DFT results

Task: estimate the DFT (r2SCAN) result for Ga3AlPAs3 in Pmm2 (+1.5% biaxial strain in the (001) plane) (remark: without LO-TO splitting).
Answer: highest optical phonon frequency at Γ 408 cm⁻¹

Task: estimate the hybrid DFT (HSE06) result for ZnCd4SSe4 in No. 44 (sheared by +1.5% between the [100] and [010] axes) (remark: without LO-TO splitting).
Answer: highest optical phonon frequency at Γ 271 cm⁻¹